{"formula": "rutile MoO2", "sg": "P42/mnm", "xc": "DFT (PBEsol)", "electronic DOS in a window of about ±0.2 eV centered on the Fermi energy [states/eV per atom]": 0.533, "spin polarisation in the vicinity of the Fermi level [%]": 31.52}
{"formula": "tetragonal TlZnScC2", "sg": "#115", "xc": "r2SCAN meta-GGA", "remark": "doubtful", "electronic DOS in a window of about ±0.2 eV centered on the Fermi energy [states/eV per atom]": 0.171}
{"formula": "hexagonal TiS", "sg": "#187", "xc": "GFN1-xTB (tight binding)", "electronic DOS in a window of about ±0.2 eV centered on the Fermi energy [states/eV per atom]": 2.015, "Fermi velocity averaged over the Fermi surface [10⁵ m/s]": 0.614}
{"formula": "orthorhombic GaAgSeTe", "sg": "#69", "xc": "DFT (PBEsol)", "electronic DOS in a window of about ±0.2 eV centered on the Fermi energy [states/eV per atom]": 0.057}
{"formula": "rhombohedral In4BSb5", "sg": "#160", "xc": "r2SCAN meta-GGA", "electronic DOS in a window of about ±0.2 eV centered on the Fermi energy [states/eV per atom]": 0.086}
{"formula": "monoclinic Al2CuNi", "sg": "#10", "case": "-0.5% biaxial strain in the (001) plane", "xc": "DFT (PBEsol)", "electronic DOS in a window of about ±0.2 eV centered on the Fermi energy [states/eV per atom]": 0.356, "Fermi velocity averaged over the Fermi surface [10⁵ m/s]": 6.791, "strain energy [meV atom⁻¹]": 0.634, "mean in-plane stress (negative in compression) [GPa]": -1.554}
{"formula": "rhombohedral GaCuTe2", "sg": "#160", "case": "on the lattice of CuAlTe2", "xc": "DFT (PBEsol)", "electronic DOS in a window of about ±0.2 eV centered on the Fermi energy [states/eV per atom]": 0.182, "Fermi velocity averaged over the Fermi surface [10⁵ m/s]": 4.286}
{"formula": "CoRuGeSi", "sg": "Pmn21", "xc": "DFT (PBE)", "electronic DOS in a window of about ±0.2 eV centered on the Fermi energy [states/eV per atom]": 0.548, "spin polarisation in the vicinity of the Fermi level [%]": -13.43, "largest local spin magnetic moment μ_spin [μ_B]": 0.476}
{"formula": "tetragonal SnSi2", "sg": "#139", "xc": "r2SCAN meta-GGA", "electronic DOS in a window of about ±0.2 eV centered on the Fermi energy [states/eV per atom]": 0.450, "energy per atom referenced to the Cm structure [meV atom⁻¹]": 413.7}
{"formula": "cubic NiMo3", "sg": "#221", "xc": "DFT (PBEsol)", "electronic DOS in a window of about ±0.2 eV centered on the Fermi energy [states/eV per atom]": 0.809, "Fermi velocity averaged over the Fermi surface [10⁵ m/s]": 5.234, "G_VRH [GPa]": 89.14, "isotropic Young's modulus in the Voigt–Reuss–Hill (VRH) scheme [GPa]": 240.3, "elastic modulus C11 [GPa]": 319.0, "elastic modulus C12 [GPa]": 236.0}
{"formula": "orthorhombic Si3GeSn2", "sg": "#44", "case": "+3% uniaxial strain along [010]", "xc": "DFT (PBE)", "electronic DOS in a window of about ±0.2 eV centered on the Fermi energy [states/eV per atom]": 0.141, "strain energy [meV atom⁻¹]": 6.040, "uniaxial stress σ (positive in tension) [GPa]": 2.364}
{"formula": "Fe3NiB4", "sg": "Imm2", "xc": "DFT (PBE)", "electronic DOS in a window of about ±0.2 eV centered on the Fermi energy [states/eV per atom]": 0.494, "spin polarisation in the vicinity of the Fermi level [%]": -57.82, "largest local spin magnetic moment μ_spin [μ_B]": 1.463}
{"formula": "monoclinic AlB3N2Sb2", "sg": "#8", "xc": "DFT (PBEsol)", "electronic DOS in a window of about ±0.2 eV centered on the Fermi energy [states/eV per atom]": 0.219}
{"formula": "ReMoSSe3", "sg": "P3m1", "xc": "DFT (PBE)", "electronic DOS in a window of about ±0.2 eV centered on the Fermi energy [states/eV per atom]": 0.486}
{"formula": "rhombohedral TiScO3", "sg": "#160", "xc": "r2SCAN meta-GGA", "electronic DOS in a window of about ±0.2 eV centered on the Fermi energy [states/eV per atom]": 0.472}
{"formula": "orthorhombic MoCrN2", "sg": "#25", "case": "-0.5% biaxial strain in the (001) plane", "xc": "DFT (PBE)", "electronic DOS in a window of about ±0.2 eV centered on the Fermi energy [states/eV per atom]": 0.646, "Fermi velocity averaged over the Fermi surface [10⁵ m/s]": 3.382, "strain energy [meV atom⁻¹]": 1.195, "mean in-plane stress (negative in compression) [GPa]": -4.003}
{"formula": "rhombohedral ordered Ge0.5Si2.5C", "sg": "#160", "case": "-1% biaxial strain in the (0001) plane", "xc": "GFN1-xTB (tight binding)", "remark": "doubtful: it relaxed to a cell whose proportions differ from the given one's by over 8%", "electronic DOS in a window of about ±0.2 eV centered on the Fermi energy [states/eV per atom]": 0.120, "strain energy [meV atom⁻¹]": 2.172, "mean in-plane stress (negative in compression) [GPa]": -1.894}
{"formula": "trigonal RuCr2PdP4", "sg": "#164", "case": "+2.4% biaxial strain in the (0001) plane", "xc": "DFT (PBEsol)", "electronic DOS in a window of about ±0.2 eV centered on the Fermi energy [states/eV per atom]": 0.565}
{"formula": "HfZrC2", "sg": "R-3m", "xc": "PW91", "electronic DOS in a window of about ±0.2 eV centered on the Fermi energy [states/eV per atom]": 0.147}
{"formula": "tetragonal RuZrSr2O6", "sg": "#123", "case": "-1.5% uniaxial strain along [001], other dimensions held", "xc": "DFT (PBEsol)", "remark": "doubtful", "electronic DOS in a window of about ±0.2 eV centered on the Fermi energy [states/eV per atom]": 0.410, "largest local spin magnetic moment μ_spin [μ_B]": 0.218, "strain energy [meV atom⁻¹]": 3.388}
{"formula": "PtPd2Ni3Si3", "sg": "Amm2", "case": "+3.38% shear strain between [010] and [001]", "xc": "RPBE", "electronic DOS in a window of about ±0.2 eV centered on the Fermi energy [states/eV per atom]": 0.251}
{"formula": "tetragonal Zr2InNaO6", "sg": "#123", "xc": "DFT (PBE)", "remark": "doubtful", "electronic DOS in a window of about ±0.2 eV centered on the Fermi energy [states/eV per atom]": 0.085}
{"formula": "trigonal Nb2TaHfN4", "sg": "#156", "xc": "DFT (PBEsol)", "electronic DOS in a window of about ±0.2 eV centered on the Fermi energy [states/eV per atom]": 0.267}
{"formula": "hexagonal MoN", "sg": "#194", "case": "+1.6% biaxial strain in the (0001) plane", "xc": "DFT (PBE)", "electronic DOS in a window of about ±0.2 eV centered on the Fermi energy [states/eV per atom]": 0.412, "strain energy [meV atom⁻¹]": 10.26, "mean in-plane stress (negative in compression) [GPa]": 10.24}